Computed values

TiIrPtCo in Pmmm, #47
functional: r2SCAN
lowest optical phonon frequency at Γ (imaginary shown as negative): 116.8 cm^-1